First-principles data

optB86b-vdW gives PbLiCl₃ (Pm) a direction-averaged hole mass mh (harmonic mean) of 2.373 mₑ.

GGA-PBEsol gives InTiY₂N (P4/mmm) a total magnetic moment per atom of 0.21 Bohr magnetons per atom.